{"compound": "gaseous Se(NMe2)", "system": "name: (dimethylamido)selenium", "method": "G0W0@ωB97X-D3(BJ)//ωB97X-D3(BJ)", "remark": "not checked against measurements", "vertical ionization energy from occupied level 13 (counted from the HOMO, degenerate levels as one) [eV]": 19.1, "vertical ionization energy from occupied level 14 (counted from the HOMO, degenerate levels as one) [eV]": 19.6, "vertical ionization energy from occupied level 15 (counted from the HOMO, degenerate levels as one) [eV]": 22.4, "vertical ionization energy from occupied level 16 (counted from the HOMO, degenerate levels as one) [eV]": 23.6, "vertical ionization energy from occupied level 17 (counted from the HOMO, degenerate levels as one) [eV]": 28.8}
{"compound": "gaseous GeMe2F", "system": "name: fluorodimethylgermanium", "method": "G0W0@ωB97X-D3(BJ)//ωB97X-D3(BJ)", "remark": "not checked against measurements", "vertical ionization energy from occupied level 13 (counted from the HOMO, degenerate levels as one) [eV]": 22.6, "vertical ionization energy from occupied level 14 (counted from the HOMO, degenerate levels as one) [eV]": 23.2, "vertical ionization energy from occupied level 15 (counted from the HOMO, degenerate levels as one) [eV]": 35.0}
{"compound": "gaseous MoBr(CO)3", "system": "name: bromotricarbonylmolybdenum", "method": "G0W0@ωB97X-D3(BJ)//ωB97X-D3(BJ)", "remark": "not checked against measurements", "vertical ionization energy from occupied level 13 (counted from the HOMO, degenerate levels as one) [eV]": 16.6, "vertical ionization energy from occupied level 14 (counted from the HOMO, degenerate levels as one) [eV]": 18.8, "vertical ionization energy from occupied level 15 (counted from the HOMO, degenerate levels as one) [eV]": 19.3, "vertical ionization energy from occupied level 16 (counted from the HOMO, degenerate levels as one) [eV]": 19.5, "vertical ionization energy from occupied level 17 (counted from the HOMO, degenerate levels as one) [eV]": 23.4, "vertical ionization energy from occupied level 18 (counted from the HOMO, degenerate levels as one) [eV]": 35.0}
{"compound": "gaseous IrH(chd)", "system": "name: (1,3-cyclohexadiene)hydridoiridium", "method": "G0W0@ωB97X-D3(BJ)//ωB97X-D3(BJ)", "remark": "not checked against measurements", "vertical ionization energy from occupied level 13 (counted from the HOMO, degenerate levels as one) [eV]": 15.8, "vertical ionization energy from occupied level 14 (counted from the HOMO, degenerate levels as one) [eV]": 16.8, "vertical ionization energy from occupied level 15 (counted from the HOMO, degenerate levels as one) [eV]": 17.6, "vertical ionization energy from occupied level 16 (counted from the HOMO, degenerate levels as one) [eV]": 20.0, "vertical ionization energy from occupied level 17 (counted from the HOMO, degenerate levels as one) [eV]": 23.5, "vertical ionization energy from occupied level 18 (counted from the HOMO, degenerate levels as one) [eV]": 24.1}
{"compound": "gaseous WO2(NH2)", "system": "name: amidodioxotungsten", "method": "G0W0@ωB97X-D3(BJ)//ωB97X-D3(BJ)", "remark": "not checked against measurements", "vertical ionization energy from occupied level 13 (counted from the HOMO, degenerate levels as one) [eV]": 28.4}